Computed values

Within r2SCAN, a Li atom occupying a Zr lattice site in baddeleyite (O2Zr) (total spin moment of 1 μB in the 0 charge state and 0 μB in the -1 charge state) (remark: such energies were too low in their lab check) is found to have a vertical emission energy for radiative capture of an electron by the defect in charge state 0 of 1.96 eV.
An O atom (of a hydroxyl; neighbours In at 2.20 Å (which has 6 O), In at 2.23 Å (6 O), In at 2.27 Å (5 O); H at 0.999 Å; 1.0 Å from the defect) at interstitial H (charge +1; as a hydroxyl; nearest metals In at 2.6 Å, In at 2.6 Å, In at 2.7 Å, Ga at 2.8 Å and Ga at 2.9 Å) in a-In–Ga–Zn–O with cation ratio In:Ga:Zn = 3:1:2 was studied in LAK on r²SCAN geometries (remark: such values missed their lab check; a learned potential made the glass), where its electric quadrupole coupling constant C_Q of the O-17 nucleus equals -4.64 MHz and its asymmetry parameter of the nuclear quadrupole interaction equals 0.54.
Within optB88-vdW//rev-vdW-DF2, the CH3CH(CH2)CH3 detachment step on Al–Ni-terminated NiAl(110) (Al(CH3CH(CH2)CH3)2(acac)* → Al(CH3CH(CH2)CH3)(acac)* + CH3CH(CH2)CH3*) (acac: acetylacetonate) (remark: the same calculation in rev-vdW-DF2 missed its lab check) is found to have an activation energy (Ea) relative to the adsorbed reactant state of 0.65 eV and an apparent activation barrier, referenced to the gas-phase reactant of -0.67 eV.
Within rev-vdW-DF2, F substituting for one Cu atom at a depth of 1.2 Å in Cu(110) (optimized geometry has F off its nominal site) (remark: this method missed its lab check on pure metals) is found to have an E_sub (F from HF(g) − ½H2(g), Cu to Cu(s)) of 0.31 eV and a segregation energy ΔE_seg referenced to a like site 3.7 Å beneath the surface (negative values favour this site) of -1.53 eV.
Within RPBE//rev-vdW-DF2, the step from cyclo[CCCH2CHCHCCH2CH]* and O* (initial state) to cyclo[CCCH2CHCHCCHCH]* and OH* (final state) on the Rh(111) facet is found to have a barrier height from the separately adsorbed reactants of 1.27 eV.
oxygen vacancy (V_O) close to the interface between amorphous SiO2 and amorphous InGaZnO4 (layer: amorphous InGaZnO4, distance from interface 2: 0.7 Å, bonded atoms: 1 In + 1 Si + 1 Zn) was studied in r2SCAN (remark: one site in one model; a lower structure may be missing; the same calculation in HSE06 missed its lab check), where its U_eff = E(q+1) + E(q−1) − 2E(q) at q = +1 equals -2.96 eV.
Within PBEsol, LaRhGe3 (space group I4mm) (r2SCAN structure) is found to have a ballistic conductance per unit area across the (001) plane of 0.385 ×10¹⁵ S/m², a ballistic conductance per unit area across the (100) plane of 0.377 ×10¹⁵ S/m², a ballistic conductance per unit area across the (110) plane of 0.373 ×10¹⁵ S/m², a ballistic conductance per unit area across the (101) plane of 0.388 ×10¹⁵ S/m² and a ballistic conductance per unit area across the (111) plane of 0.379 ×10¹⁵ S/m².
ligand exchange between [SiO(OH)3]⁻ and C2H5NO2 yielding [Si(C2H3NO2)(OH)3]⁻ and H2O in aqueous solution (ligand, in any protonation state: acetohydroxamate) was studied in LC-ωPBE-D3(BJ)/SMD//B3LYP-D4 with no outer waters (remark: not checked against measurements, and ωB97M-V/SMD's mean absolute error on binding constants is 8.1 log units), where its decadic logarithm of Keq at 25 °C equals 3.5.